DFT results

Al3PtSr (I4mm, tetragonal) by r2SCAN => density 5.82 g/cm³, energy relative to the most stable decomposition products 66 meV atom⁻¹, energy of cohesion 4.38 eV/atom, D(E_F) 0.40 per eV per atom
iron diarsenide (I4/mcm, tetragonal), spin-unpolarized by r2SCAN => density 7.96 g/cm³, energy of cohesion 3.16 eV/atom, D(E_F) 0.607 per eV per atom [experiment: FeAs2 (marcasite, Pnnm): density 7.47 g/cm³ (from X-ray cell)]
potassium metagallate (R-3m, rhombohedral) by r2SCAN => density 4.85 g/cm³, energy relative to the most stable decomposition products 148 meV atom⁻¹, energy of cohesion 4.24 eV/atom [experiment: KGaO2 (Pbca): density 3.78 g/cm³]
Heusler Ni2HfAl (Fm-3m) by r2SCAN => density 9.72 g/cm³, energy relative to the most stable decomposition products 17 meV atom⁻¹, energy of cohesion 5.45 eV/atom, D(E_F) 0.67 per eV per atom
titanium tin carbide MAX phase by r2SCAN => density 6.32 g/cm³, energy relative to the most stable decomposition products -40 meV atom⁻¹, energy of cohesion 5.86 eV/atom, D(E_F) 0.43 per eV per atom [experiment: density 6.36 g/cm³]
ZnNaP (P63/mmc, hexagonal) by r2SCAN => density 3.32 g/cm³, energy relative to the most stable decomposition products -104 meV atom⁻¹, energy of cohesion 2.53 eV/atom
scandium(III) oxide (R-3c, rhombohedral) by r2SCAN => density 3.92 g/cm³, energy relative to the most stable decomposition products 37 meV atom⁻¹, energy of cohesion 7.14 eV/atom [experiment: Sc2O3 (Ia-3): cohesive energy 7.07 eV per atom (heats of formation); Sc2O3 (body-centred cubic, Ia-3): density 3.864 g/cm³]
NiNb4Ge (P4/mcc, tetragonal) by r2SCAN => density 8.52 g/cm³, energy relative to the most stable decomposition products 38 meV atom⁻¹, energy of cohesion 6.01 eV/atom, D(E_F) 0.89 per eV per atom
BeNa4P2 (R-3m, rhombohedral) by r²SCAN+rVV10 => density 1.68 g/cm³, energy relative to the most stable decomposition products 19 meV atom⁻¹, energy of cohesion 2.71 eV/atom
BiSr2Br (R-3m, rhombohedral) by r²SCAN+rVV10 => density 5.21 g/cm³, energy of cohesion 3.57 eV/atom
NiCo (R-3m, rhombohedral) by r2SCAN => density 9.23 g/cm³, energy relative to the most stable decomposition products 31 meV atom⁻¹, energy of cohesion 4.65 eV/atom, D(E_F) 1.01 per eV per atom
rocksalt zirconium monoarsenide by r²SCAN+rVV10 => density 6.84 g/cm³, energy relative to the most stable decomposition products 63 meV atom⁻¹, energy of cohesion 5.81 eV/atom, D(E_F) 0.50 per eV per atom
InPt5Si (P4/mmm, tetragonal) by r2SCAN => density 16.69 g/cm³, energy relative to the most stable decomposition products -5 meV atom⁻¹, energy of cohesion 5.67 eV/atom, D(E_F) 0.42 per eV per atom
TaAgK2S4 (Fddd, orthorhombic) by r²SCAN+rVV10 => density 3.81 g/cm³, energy relative to the most stable decomposition products -4 meV atom⁻¹, energy of cohesion 4.39 eV/atom
TlKO2 (R-3m, rhombohedral) by r2SCAN => density 7.28 g/cm³, energy relative to the most stable decomposition products -131 meV atom⁻¹, energy of cohesion 3.34 eV/atom
ZnK4As2 (R-3m, rhombohedral) by r²SCAN+rVV10 => density 2.47 g/cm³, energy relative to the most stable decomposition products -50 meV atom⁻¹, energy of cohesion 2.21 eV/atom